First-principles data

transition-state theory on CCSD(T)//PBE0-D3(BJ) with Lindemann falloff run on gas-phase reaction Al(CH3)ClF → AlCl + CH3F (remark: the same calculation in ωB97M-V missed its lab check on main-group rates) finished: log10 of the rate coefficient in s⁻¹ at 300 °C with N2 as bath gas at 100 Pa = -27.1
B2GP-PLYP-D3(BJ)//ωB97X-D3(BJ) run on gas-phase dissociative ionization e⁻ + MoMe(CO) → MoMe⁺ + CO + 2 e⁻ (remark: not checked against measurements) finished: thermochemical onset at 0 K = 8.23 eV
PBE0-D3(BJ)/SMD//B3LYP-D4 with no outer waters and a literature proton hydration energy run on proton-assisted ligand exchange of aqueous [TiCl(OH)3(H2O)2] with Cl⁻ ([TiCl(OH)3(H2O)2] + Cl⁻ + H⁺ ⇌ [TiOCl2(H2O)3] + H2O) (remark: not checked against measurements, and ωB97M-V/SMD's mean absolute error on binding constants is 8.1 log units; a structure keeps a stray imaginary mode) finished: log K value for the reaction at 25 °C = 7.3
LAK on r2SCAN geometries run on amorphous In-Zn-O with In:Zn = 1:2, O atom (bonded to 2 In and 1 Zn; 3.57 Å from the defect) at an O vacancy holding one H (charge +1; as H on metal; the missing O was bonded to 2 In and 2 Zn; nearest metals Zn at 1.9 Å, In at 2.1 Å, In at 2.3 Å, Zn at 2.9 Å and Zn at 3.5 Å) (remark: such values missed their lab check; a learned potential made the glass) finished: C_Q (e²qQ/h) of ¹⁷O = 3.43 MHz
rev-vdW-DF2 with spin-orbit coupling run on 3L WS2 (AbA/BcB/AbA), site order bottom to top, uppercase = anion, symmetric double-gate doping, T_el = 300 K, fixed ions (remark: not checked against measurements) finished: fractional carrier population of layer 1 from the bottom at a p-type doping of 3×10¹³ cm⁻² = 0.23, fractional carrier population of layer 2 from the bottom at a p-type doping of 3×10¹³ cm⁻² = 0.54, fractional carrier population of layer 3 from the bottom at a p-type doping of 3×10¹³ cm⁻² = 0.23, fractional carrier population of layer 1 from the bottom at a p-type doping of 1×10¹³ cm⁻² = 0.21, fractional carrier population of layer 2 from the bottom at a p-type doping of 1×10¹³ cm⁻² = 0.59, fractional carrier population of layer 3 from the bottom at a p-type doping of 1×10¹³ cm⁻² = 0.21
B2GP-PLYP-D3(BJ)//ωB97X-D3(BJ) run on the gas-phase ion-pair formation e⁻ + TiCl4(NMe3) → TiCl4⁻ + NMe3⁺ + e⁻ (remark: not checked against measurements) finished: thermochemical onset at 0 K = 5.86 eV
HSE06 on r2SCAN+rVV10 geometries run on calcium- and hafnium-codoped wurtzite GaN, with 8.33% and 8.33% of cation sites occupied, respectively, (0001) film, ε_xx = ε_yy = +2%, single SQS cell (Ga40Ca4Hf4N48) (remark: this method missed its lab check) finished: calculated E_g (counting any defect levels) = 2.75 eV
ωB97M-V/C-PCM//B3LYP-D4 run on scission of the Si-N bond of Si(OH)3-N(SiH3)2 (a Si3N4 model cluster) by H2F3⁻ in aqueous solution, 3 additional explicit water molecules, 1 M etchant, associative mechanism (remark: this method missed its lab check; the change with temperature is unreliable; ωB97M-V's Si-N barriers are far below those from measured etch rates) finished: per-bond log10 TST rate (rate in s⁻¹) for 1 M etchant at T = 80 °C = 1.9
B2GP-PLYP-D3(BJ)//ωB97X-D3(BJ) run on the gas-phase ion-pair formation e⁻ + Ta(NtBu)H2 → TaH2⁻ + NtBu⁺ (rearranged) + e⁻ (remark: not checked against measurements; a ground state's spin is unsure; spin-contaminated) finished: thermochemical onset at 0 K = 11.95 eV
B2GP-PLYP-D3(BJ)//ωB97X-D3(BJ) run on gas-phase dissociative electron attachment e⁻ + TaF5(NHMe2) → TaF5⁻ + HNMe2 (remark: not checked against measurements) finished: thermochemical onset at 0 K = 0.50 eV
optB88-vdW//rev-vdW-DF2 run on reaction Al(acac)I2* → AlI2* + acac* on Al-terminated θ-CuAl2(001), acac: acetylacetonate (remark: this method puts whole depositions too far uphill; an adsorbate has partly split; the surface itself rearranges) finished: reaction energy with each species adsorbed separately = 0.06 eV
ωB97M-V//ωB97X-D3(BJ) run on gas-phase proton-transfer reaction WOF4 + HCl → WOClF3 + HF finished: Eckart tunnelling factor κ at 100 °C for the highest TS = 1.1, Eckart tunnelling factor κ at 200 °C for the highest TS = 1, Eckart tunnelling factor κ at 300 °C for the highest TS = 1, Eckart tunnelling factor κ at 400 °C for the highest TS = 1
rev-vdW-DF2 with HSE06 band edges run on diamond cubic Si in Fd-3m, Li on Si's site, with the pure elements as reservoirs (remark: not checked against measurements) finished: formation energy with the Fermi level at midgap = 2.78 eV, most stable charge state with the Fermi level at midgap = 0.00 e
rev-vdW-DF2//r2SCAN+rVV10 run on bare (110) face of molybdenum, reaction MoO2Cl2 → MoO2Cl* + Cl* at a full inhibitor layer of 2,2,6,6-tetramethyl-3,5-heptanedione (enol) (bound by Hthd → C11H19O2* + ½ H2; 1.3 per nm²), cell footprint 1.54 nm² (remark: not checked against measurements) finished: reaction energy from the separated reactants to the adsorbed products = -4.94 eV
RPBE//r2SCAN+rVV10 run on initially bare m-ZrO2(-111) after substitution of 3.0 O/nm² by 2 Cl per O removed, simulation cell with a 1.33 nm² cross-section parallel to the surface finished: modification-induced vacuum level shift, measured against the potential deep inside the slab = 1.28 eV
r2SCAN+rVV10 run on O_Se point defect in suspended monolayer 1T-SnSe2 (remark: not checked against measurements) finished: neutral defect formation energy referenced to O2 gas and solid Se = -1.42 eV
PBEsol run on cobalt disilicide, close-packed ledge of type A, with a fourfold microfacet, on (111)-oriented surfaces, cubic fluorite, unreconstructed, terrace termination: full Si-Co-Si layer, step height: one layer, vicinal plane: (335), terrace width: 11.9 Å, edge: lowest in PBEsol energy at midpoint μ, least coordinated edge atom: Si (CN 5), Si excess over bulk and terraces: 1 per period (remark: the same calculation in r2SCAN+rVV10 missed its lab check) finished: E_step per period (μ halfway between the pure-element limits) = 821 meV, formation energy per unit length of step edge (chemical potentials centered between the pure-element bounds) = 218.6 meV/Å, E_step per period (Co-rich, μ_Co = μ of pure Co) = 1259 meV, E_step per period (Si-rich, μ_Si = μ of pure Si) = 383 meV
HSE06 on r2SCAN geometries run on amorphous Ga-Zn-O with Ga:Zn = 1:5, Zn atom (neighbours O at 1.91, 1.96 and 1.99 Å; nearest metal Zn at 2.83 Å; 1.89 Å from the defect) at an O vacancy (charge +1; the missing O was bonded to 1 Ga and 2 Zn; nearest metals Ga at 1.7 Å, Zn at 1.9 Å, Zn at 2.3 Å, Zn at 3.3 Å and Zn at 3.6 Å) (remark: not checked against measurements; a learned potential made the glass; the structure isn't a minimum in HSE06; the isotropic part lacks core polarization; this form is never the stable one in HSE06) finished: a_iso(⁶⁷Zn) = 60.9 MHz, smallest-magnitude principal component of the zinc-67 hyperfine interaction = 54.3 MHz, principal ⁶⁷Zn hyperfine coupling constant of intermediate magnitude = 56.8 MHz, ⁶⁷Zn hyperfine tensor eigenvalue of greatest magnitude = 71.8 MHz
scalar-relativistic r2SCAN run on free pair of neutral silicon and strontium atoms, lowest-energy electronic state found finished: HOMO energy at 1.8 Å = -3.26 eV, HOMO energy at 2 Å = -3.03 eV, HOMO energy at 2.2 Å = -3.16 eV, HOMO energy at 2.4 Å = -3.43 eV, HOMO energy at 2.6 Å = -3.59 eV
scalar-relativistic r2SCAN run on free pair of neutral indium and tantalum atoms, state: lowest found, energy reference: free atoms (remark: not checked against measurements) finished: E_int at R = 0.9 Å = 426.4 eV, E_int at R = 1 Å = 267.3 eV
r2SCAN on r2SCAN+rVV10 geometries run on unsupported (111) nanosheet comprising 5 cationic layers of orthorhombic Pca21-Hf0.5Zr0.5O2, c-axis polarization, alternating hafnium and zirconium planes, uptake of 2 H2O per face, negative face gaining 1 H⁺ from the positive face, both per 45 Å² cell (remark: not checked against measurements; sensitive to the arrangement of H) finished: electron potential energy in vacuum outside the positive polar surface minus that outside the negative one = -0.07 eV
B2GP-PLYP-D3(BJ)//ωB97X-D3(BJ) run on reaction IrCl(CO)3(g) → IrCl(CO)2(g) + CO(g) (remark: not checked against measurements) finished: bond dissociation energy at 0 K = 1.51 eV
ωB97M-V without VV10//ωB97X-D3(BJ) run on gaseous W(CF3)Cl5, name: pentachloro(trifluoromethyl)tungsten (remark: not checked against measurements) finished: mean static electronic polarizability ⟨α⟩ = 20.8 Å^3
rev-vdW-DF2 run on 4-layer stack of InSe in AbbA BccB AbbA BccB stacking, site order bottom to top, uppercase = anion, symmetric double-gate doping, T_el = 300 K, fixed ions (remark: not checked against measurements) finished: fraction of carriers in layer 1 from the bottom at an electron density of 0.3×10¹³ cm⁻² = 0.23, fraction of carriers in layer 2 from the bottom at an electron density of 0.3×10¹³ cm⁻² = 0.28, fraction of carriers in layer 3 from the bottom at an electron density of 0.3×10¹³ cm⁻² = 0.26, fraction of carriers in layer 4 from the bottom at an electron density of 0.3×10¹³ cm⁻² = 0.23, fraction of carriers in layer 1 from the bottom at an electron density of 1×10¹³ cm⁻² = 0.23, fraction of carriers in layer 2 from the bottom at an electron density of 1×10¹³ cm⁻² = 0.28
CCSD(T)//ωB97X-D3(BJ) run on gas-phase negative ion formation via e⁻ + CrOCl2 → CrOCl + Cl⁻ (remark: not checked against measurements; some of this molecule's thresholds have a large triples correction) finished: thermochemical onset at 0 K = 0.22 eV
HSE06 run on an adatom of Bi on free-standing monolayer 2H-WSe2 (remark: lacks dispersion, which matters here; such sites, shapes and spins missed their lab check) finished: Bi–Se bond length to the nearest neighbor (q = 0) = 4.00 Å, Bi atom height h relative to the outer atomic plane of the sheet at charge 0 = 3.52 Å, Bader net charge on bismuth in charge state 0 = 0.04 e
RPBE on r2SCAN+rVV10 geometries run on single Fe atom on freestanding pristine monolayer 1T-PtSe2 (remark: not checked against measurements; may not be converged) finished: through-sheet diffusion barrier from the deepest site = 0.91 eV
DD-r2SCAN run on monoclinic HfO2 in P21/c, Rh on Hf's site, net spin 1 μB at charge -4 and 0 μB at charge -5 (remark: one charge is never the lowest (negative U); such values missed their lab check) finished: vertical defect-to-conduction-band transition energy, initial charge -5 = 2.04 eV
r2SCAN ΔSCF on r2SCAN+rVV10 geometries run on Ru(0001), with a quarter layer of O in hcp hollows (2×2), N atom (bonded to 2 C and Ta; one of 5 alike) of intact adsorbed Ta(NMe2)5, coverage 0.99 per nm² (remark: its lab check passed, but had no case like this; the hole is probably overscreened in this small cell) finished: N 1s BE (vs. E_F, one-point calibration to experiment) = 397.83 eV
r2SCAN+rVV10 run on perovskite-phase SrTiO3 with La occupying 1 of the Sr sites and Al occupying 1 of the Ti sites in 4 formula units, lowest-energy configuration found, (111) film under +2% biaxial strain, space group P1 (remark: not checked against measurements; for one orientation of the dopants) finished: O contribution to the valence band maximum = 0.97, titanium character of the conduction-band-edge states = 0.93
r²SCAN run on a-In–Ga–Zn–O with cation ratio In:Ga:Zn = 10:1:1, H atom (of a hydroxyl; nearest O at 0.982 and 1.83 Å; its O has In at 2.18 Å (which has 5 O), In at 2.19 Å (5 O)) at interstitial H (charge +1; as a hydroxyl; nearest metals In at 2.6 Å, In at 2.6 Å, In at 3.0 Å, In at 3.1 Å and In at 3.2 Å) (remark: such values missed their lab check, which had only other elements; a learned potential made the glass; includes a lasting rearrangement of the glass) finished: ²H QCC (C_Q) = 0.241 MHz, η_Q = 0.08
r2SCAN+rVV10 run on amorphous Al2O3 with 7.2 OH per nm², carrying the product of O-H* + Ru(tmm)(CO)3 → O-Ru(CO)3(tmm·H)*, H2 adsorbed, 1.11 nm² cell (remark: not checked against measurements; one patch of a glass that a learned potential made; the precursor's own reaction is doubtful; the slab has a lower form) finished: adsorption energy of the intact molecule, negative when bound = -0.12 eV